DFT results

With r2SCAN+rVV10, we obtain for Zn<sub>5</sub>Ni<sub>6</sub>La<sub>3</sub> in Immm an adhesion energy per unit area on Ru(0001) calculated with r2SCAN+rVV10 of 3.04 J m⁻², an excess energy per unit area of the interface with ruthenium (0001) at the r²SCAN+rVV10 level of 1.42 J m⁻² and a r2SCAN+rVV10 wetting ratio with Ru(0001) of 0.471.

Calculations on AlHf<sub>3</sub>C<sub>2</sub> MAX phase with r2SCAN+rVV10 yield an adhesion energy per unit area on Ru(0001) calculated with r2SCAN+rVV10 of 5.47 J m⁻².